Simulation summary

## trigonal Nb$_2$S$_3$Se (space group P3m1), neutral niobium vacancy (V$_\text{Nb}$) (next to 3 S and 3 Se), 24-atom supercell
DFT-LDA results
density of states within about 0.4 eV of the Fermi level: 0.569 states/eV per atom

## monoclinic AlCu$_5$ (space group P2/m)
DFT (PBE) results
lattice constant a: 4.404 Å
lattice constant b: 2.667 Å
lattice constant c: 6.306 Å
density: 7.734 g/cm³
mean distance to the nearest neighbour: 2.562 Å
β of the conventional cell: 92.06 °